DFT (LDA) gives the (001) face of cubic NiSeS (space group P2₁3) (8.5 Å thick) a work function of 4.9 eV.
v2-sregTM predicts that the (101̄1) face of trigonal Mo₂Al (space group P3̄m1) (11.0 Å thick) has a work function of 4.0 eV.
DFT-PBEsol gives the (100) face of tetragonal CeTiGe (space group P4/nmm) (4.0 Å thick) a work function of 3.0 eV.
DFT-HSE06 predicts that the (010) surface of Ag5SnSe6 (space group C2/m) (5.8 Å film) has a work function of 5.1 eV.
HSE12s gives the (001) surface of Au3In2Bi2 (space group C2/m) (11.5 Å film) a work function of 4.0 eV.
PBEsol+SOC predicts that the (100) face of tetragonal Gd₂Au₂Sn (space group P4/mbm) (3.9 Å thick) has a work function of 3.7 eV.
DFT-HSE06 predicts that the (110) face of tetragonal NbAu₄Ag (space group P4/mmm) (6.1 Å thick) has a work function of 4.5 eV.
DFT (LDA) predicts that the (110) surface of MgRuGa (space group I4mm) (6.7 Å film) has a work function of 4.4 eV.
BEEF-vdW gives the (101) face of tetragonal Hf₄CuZn (space group P4/mcc) (5.9 Å thick) a work function of 3.9 eV.
DFT-r2SCAN predicts that the (100) face of tetragonal Ca₂Ag (space group I4/mmm) (5.5 Å thick) has a work function of 3.2 eV.
r2SCAN+SOC predicts that a (110) thin film of YbIr (approximately 12 Å thick, with Pd on the outermost Ir sites) (remark: doubtful) has a work function of 3.1 eV.
DFT-r2SCAN predicts that the (110) surface of LaY3In2 (space group Pmc21) (14.0 Å film) has a work function of 3.5 eV.
r2SCAN+SOC gives the (100) face of orthorhombic YCu₂Zn (space group Pnma) (6.8 Å thick) a work function of 4.2 eV.
DFT-r2SCAN gives the (100) face of tetragonal ZrNiCuSi₂ (space group I4̄m2) (3.7 Å thick) a work function of 3.9 eV.
DFT-PBEsol predicts that the (010) face of orthorhombic W₂Mo (space group Cmcm) (13.3 Å thick) has a work function of 4.8 eV.
DFT-HSE06 predicts that a neutral Te-on-Sb antisite in a sheet of MnSbTe (36-atom cell) (remark: doubtful) has a work function of 4.5 eV.
DFT-r2SCAN predicts that a (010) film of MgTiAu4 (about 9 Å thick ({001} on the underlying tetragonal axes)) has a work function of 5.0 eV.
DFT-r2SCAN predicts that a (100) thin film of HfGeTe (approximately 10 Å thick, with Pb on the outermost Ge sites) has a work function of 4.3 eV.
DFT-PBEsol gives the (110) face of orthorhombic YbCeSe₃ (space group Cmcm) (11.4 Å thick) a work function of 4.6 eV.
DFT-r2SCAN gives the (101) face of tetragonal Mo₅Ir₄Ni (space group P4/mmm) (10.8 Å thick) a work function of 4.4 eV.
DFT-PBEsol gives the (110) face of tetragonal Pd₅Zn₄Al (space group P4/mmm) (4.4 Å thick) a work function of 4.7 eV.
DFT-r2SCAN predicts that the (101̄1) face of rhombohedral Au₆Zn₈Ga (space group R3̄) (11.9 Å thick) (remark: doubtful: the cells may differ in a second way, such as a distortion that only some of them made, so their differences needn't come from the stated change) has a work function of 4.6 eV.
DFT-PBEsol predicts that the (112̄0) face of trigonal AgZnGa (space group P3m1) (5.8 Å thick) (remark: doubtful) has a work function of 4.1 eV.
SCAN+rVV10 gives the (110) face of monoclinic In₃Se₄ (space group C2/m) (3.8 Å thick) (remark: doubtful: a missing or small moment may come from starting with too little spin, or none) a work function of 5.0 eV.
DFT-HSE06 gives the (100) face of monoclinic YAu₄ (space group C2/m) (10.0 Å thick) a work function of 4.5 eV.
DFT-r2SCAN gives a (001) thin film of TaSn (approximately 11 Å thick, with Ga on the outermost Sn sites) a work function of 4.1 eV.
DFT-PBEsol predicts that the (101) face of tetragonal Ti₅Ga₃ (space group I4/mcm) (8.9 Å thick) has a work function of 4.0 eV.
DFT-r2SCAN gives the (110) face of tetragonal Zr₂TaFe (space group P4mm) (10.9 Å thick) a work function of 4.0 eV.
DFT-PBEsol predicts that the (112̄0) face of hexagonal LaAuAs (space group P6₃/mmc) (6.6 Å thick) has a work function of 3.7 eV.
HISS gives the (110) face of orthorhombic MgScZr₂ (space group Pmm2) (10.3 Å thick) a work function of 3.9 eV.
optPBE-vdW predicts that a (100) thin film of Mg₄CuZn (approximately 13 Å thick, with In on the outermost Mg sites) has a work function of 4.3 eV.
v2-sregTM predicts that a sheet of NaOsOCl4 (space group C2/m) (2 layers) has a work function of 7.0 eV.